[DFT-r2SCAN] tetragonal intermetallic Zr2In5 in P4/mbm, tetragonal: nearest neighbours (Zr–In) = 3.06 Å, nearest neighbours (In–In) = 3.08 Å